{"compound": "Zn3MnS4", "space_group": "I-42m, tetragonal", "system": "temperature: 300", "method": "r2SCAN+rVV10", "r2SCAN BTE 4ph share of heat-carrying phonon scattering at room temperature [%]": 23.2, "cutoff MFP giving half of the total lattice thermal conductivity at room temperature by the BTE with the r2SCAN meta-GGA [nm]": 280.3}
{"compound": "tetracalcium trialuminate (Ca4Al6O13)", "space_group": "I-43m, cubic", "method": "r²SCAN", "r2SCAN BTE 4ph share of heat-carrying phonon scattering at room temperature [%]": 7.0}
{"compound": "L21 Co2VAl", "system": "temperature: 300", "method": "r²SCAN", "r2SCAN BTE 4ph share of heat-carrying phonon scattering at room temperature [%]": 8.0, "cutoff MFP giving half of the total lattice thermal conductivity at room temperature by the BTE with the r2SCAN meta-GGA [nm]": 69.1}
{"compound": "Sc2InO", "space_group": "P63/mmc, hexagonal", "system": "temperature: 300", "method": "r²SCAN", "r2SCAN BTE 4ph share of heat-carrying phonon scattering at room temperature [%]": 10.0, "cutoff MFP giving half of the total lattice thermal conductivity at room temperature by the BTE with the r2SCAN meta-GGA [nm]": 22.4}
{"compound": "MnGe2Se4", "space_group": "Pnma", "system": "temperature: 300", "method": "r²SCAN", "r2SCAN BTE 4ph share of heat-carrying phonon scattering at room temperature [%]": 14.3, "cutoff MFP giving half of the total lattice thermal conductivity at room temperature by the BTE with the r2SCAN meta-GGA [nm]": 11.6}
{"compound": "Sc2SiTe", "space_group": "P63/mmc", "system": "temperature: 300", "method": "r²SCAN", "r2SCAN BTE 4ph share of heat-carrying phonon scattering at room temperature [%]": 6.5, "cutoff MFP giving half of the total lattice thermal conductivity at room temperature by the BTE with the r2SCAN meta-GGA [nm]": 36.9}
{"compound": "Mn4RhS8", "space_group": "R3m, rhombohedral", "system": "temperature: 300", "method": "r²SCAN", "r2SCAN BTE 4ph share of heat-carrying phonon scattering at room temperature [%]": 2.8, "cutoff MFP giving half of the total lattice thermal conductivity at room temperature by the BTE with the r2SCAN meta-GGA [nm]": 56.9}
{"compound": "AgSbTe", "space_group": "Pnma, orthorhombic", "system": "temperature: 300", "method": "r2SCAN+rVV10", "r2SCAN BTE 4ph share of heat-carrying phonon scattering at room temperature [%]": 28.7, "cutoff MFP giving half of the total lattice thermal conductivity at room temperature by the BTE with the r2SCAN meta-GGA [nm]": 14.4}
{"compound": "Sc2GeS", "space_group": "I41/amd, tetragonal", "system": "temperature: 300", "method": "r²SCAN", "r2SCAN BTE 4ph share of heat-carrying phonon scattering at room temperature [%]": 10.2, "cutoff MFP giving half of the total lattice thermal conductivity at room temperature by the BTE with the r2SCAN meta-GGA [nm]": 41.6}
{"compound": "Cd3MnTe4", "space_group": "I-42m", "system": "temperature: 300, grain: 50", "method": "r²SCAN", "r2SCAN BTE 4ph share of heat-carrying phonon scattering at room temperature [%]": 28.0, "cutoff MFP giving half of the total lattice thermal conductivity at room temperature by the BTE with the r2SCAN meta-GGA [nm]": 216.6, "fraction of bulk lattice thermal conductivity retained at a grain size of 50 nm at room temperature (r2SCAN) [%]": 32.1}
{"compound": "ordered SnTe0.875Se0.125", "space_group": "R3m, rhombohedral", "system": "temperature: 300", "method": "r²SCAN", "r2SCAN BTE 4ph share of heat-carrying phonon scattering at room temperature [%]": 20.0, "cutoff MFP giving half of the total lattice thermal conductivity at room temperature by the BTE with the r2SCAN meta-GGA [nm]": 4.5}
{"compound": "Y3VO6", "space_group": "Cmc21, orthorhombic", "system": "temperature: 300", "method": "r²SCAN", "r2SCAN BTE 4ph share of heat-carrying phonon scattering at room temperature [%]": 4.7, "cutoff MFP giving half of the total lattice thermal conductivity at room temperature by the BTE with the r2SCAN meta-GGA [nm]": 40.0}
{"compound": "Zr3Te4S2", "space_group": "C2/m, monoclinic", "system": "temperature: 300", "method": "r2SCAN+rVV10", "r2SCAN BTE 4ph share of heat-carrying phonon scattering at room temperature [%]": 6.0, "cutoff MFP giving half of the total lattice thermal conductivity at room temperature by the BTE with the r2SCAN meta-GGA [nm]": 48.3}
{"compound": "Cu2InS3", "space_group": "Cc, monoclinic", "system": "temperature: 300", "method": "r²SCAN", "r2SCAN BTE 4ph share of heat-carrying phonon scattering at room temperature [%]": 17.9, "cutoff MFP giving half of the total lattice thermal conductivity at room temperature by the BTE with the r2SCAN meta-GGA [nm]": 207.7}
{"compound": "CuGaTeSe", "space_group": "Pmm2", "system": "temperature: 300", "method": "r²SCAN", "r2SCAN BTE 4ph share of heat-carrying phonon scattering at room temperature [%]": 13.8, "cutoff MFP giving half of the total lattice thermal conductivity at room temperature by the BTE with the r2SCAN meta-GGA [nm]": 92.4}
{"compound": "FeTaO4", "space_group": "P2/c", "system": "temperature: 300", "method": "r²SCAN", "r2SCAN BTE 4ph share of heat-carrying phonon scattering at room temperature [%]": 4.3, "cutoff MFP giving half of the total lattice thermal conductivity at room temperature by the BTE with the r2SCAN meta-GGA [nm]": 40.5}
{"compound": "spinel cadmium ferrite", "system": "temperature: 300", "method": "r²SCAN", "r2SCAN BTE 4ph share of heat-carrying phonon scattering at room temperature [%]": 6.2, "cutoff MFP giving half of the total lattice thermal conductivity at room temperature by the BTE with the r2SCAN meta-GGA [nm]": 55.4}
{"compound": "La2SnSe", "space_group": "R-3m, rhombohedral", "system": "temperature: 300", "method": "r²SCAN", "r2SCAN BTE 4ph share of heat-carrying phonon scattering at room temperature [%]": 13.4, "cutoff MFP giving half of the total lattice thermal conductivity at room temperature by the BTE with the r2SCAN meta-GGA [nm]": 32.6}
{"compound": "Pd6Ag3Sn", "space_group": "P2/m, monoclinic", "system": "temperature: 300", "method": "r²SCAN", "r2SCAN BTE 4ph share of heat-carrying phonon scattering at room temperature [%]": 10.7, "cutoff MFP giving half of the total lattice thermal conductivity at room temperature by the BTE with the r2SCAN meta-GGA [nm]": 5.2}
{"compound": "Sc4C3", "space_group": "I-43d, cubic", "method": "r2SCAN+rVV10", "r2SCAN BTE 4ph share of heat-carrying phonon scattering at room temperature [%]": 10.8}
{"compound": "BiCu3Se4", "space_group": "Cm, monoclinic", "system": "temperature: 300", "method": "r²SCAN", "r2SCAN BTE 4ph share of heat-carrying phonon scattering at room temperature [%]": 12.6, "cutoff MFP giving half of the total lattice thermal conductivity at room temperature by the BTE with the r2SCAN meta-GGA [nm]": 18.3}
{"compound": "Ho2C2Te", "space_group": "C2/c", "system": "temperature: 300, grain: 1", "method": "r²SCAN", "r2SCAN BTE 4ph share of heat-carrying phonon scattering at room temperature [%]": 11.8, "cutoff MFP giving half of the total lattice thermal conductivity at room temperature by the BTE with the r2SCAN meta-GGA [nm]": 10.7}
{"compound": "Ge3Te4", "space_group": "R-3m, rhombohedral", "system": "temperature: 300", "method": "r2SCAN+rVV10", "r2SCAN BTE 4ph share of heat-carrying phonon scattering at room temperature [%]": 9.8, "cutoff MFP giving half of the total lattice thermal conductivity at room temperature by the BTE with the r2SCAN meta-GGA [nm]": 9.4}
{"compound": "pyrophanite (MnTiO3)", "space_group": "R-3", "system": "temperature: 300", "method": "r²SCAN", "r2SCAN BTE 4ph share of heat-carrying phonon scattering at room temperature [%]": 5.9, "cutoff MFP giving half of the total lattice thermal conductivity at room temperature by the BTE with the r2SCAN meta-GGA [nm]": 44.1}
{"compound": "ikunolite (Bi4S3)", "method": "r2SCAN+D4", "r2SCAN BTE 4ph share of heat-carrying phonon scattering at room temperature [%]": 16.0, "cutoff MFP giving half of the total lattice thermal conductivity at room temperature by the BTE with the r2SCAN meta-GGA [nm]": 14.0}
{"compound": "TlY5Te5", "space_group": "Cm, monoclinic", "system": "temperature: 300", "method": "r²SCAN", "r2SCAN BTE 4ph share of heat-carrying phonon scattering at room temperature [%]": 6.0, "cutoff MFP giving half of the total lattice thermal conductivity at room temperature by the BTE with the r2SCAN meta-GGA [nm]": 46.7}